With HLE17, we obtain for rhombohedral Ba<sub>2</sub>BiNbO<sub>6</sub> (space group R3) a hole mass (harmonic mean over directions) of 2.352 m_e.
Calculations on orthorhombic ordered MgS<sub>0.25</sub>Se<sub>0.75</sub> (space group Amm2) ((001) in-plane biaxial strain of +1.2%) with mTASK yield a hole mass (harmonic mean over directions) of 0.834 m_e.
Calculations on rhombohedral PbZnSSe (space group R3m) (under an applied pressure of 0.5 GPa) with r2SCAN+rVV10 yield a hole mass (harmonic mean over directions) of 0.419 m_e.
With PBEsol, we obtain for K2AcBiS4 (space group P2/m, #10) (in the unit cell of K2AcBiSe4) (remark: doubtful) a hole mass (harmonic mean over directions) of 1.078 m_e.
Calculations on monoclinic Ga<sub>2</sub>Se<sub>2</sub>S (space group Cm) (constrained to the Sb<sub>2</sub>Se<sub>2</sub>S lattice) with r2SCAN+rVV10 (remark: doubtful: a control may not isolate what it is meant to, or may not be quite as described) yield a hole mass (harmonic mean over directions) of 1.466 m_e, a shear modulus (Hill average) of 4.94 GPa and a Young's modulus (Hill average) of 12.70 GPa.
With AM05, we obtain for rhombohedral ScCuO<sub>2</sub> ((0001) in-plane biaxial strain of +4.5%) (remark: doubtful) a hole mass (harmonic mean over directions) of 1.015 m_e.
With r2SCAN, we obtain for trigonal ordered Mg<sub>0.5</sub>Zn<sub>0.5</sub>Se<sub>0.875</sub>Te<sub>0.125</sub> (space group P3m1) a hole mass (harmonic mean over directions) of 0.484 m_e.
Calculations on monoclinic Ga<sub>2</sub>Al<sub>4</sub>P<sub>5</sub>As (space group Cm) ((001) in-plane biaxial strain of +2%) with mBJ yield a hole mass (harmonic mean over directions) of 0.376 m_e.
With r2SCAN, we obtain for Ga7AlN8 (space group Cm) (at 2 GPa) a hole mass (harmonic mean over directions) of 0.573 m_e.
With rVV10, we obtain for orthorhombic CI<sub>2</sub>Se<sub>4</sub> (space group Pna2<sub>1</sub>) (under an applied pressure of 4 GPa) a hole mass (harmonic mean over directions) of 1.454 m_e.
Calculations on triclinic Ag<sub>2</sub>Mo<sub>2</sub>O<sub>7</sub> (space group P-1) ((100) in-plane biaxial strain of -1%) with r2SCAN+rVV10 (remark: doubtful) yield a hole mass (harmonic mean over directions) of 1.956 m_e.
With r2SCAN, we obtain for KLaZrSnO6 (space group I-4) (remark: doubtful) a hole mass (harmonic mean over directions) of 1.672 m_e.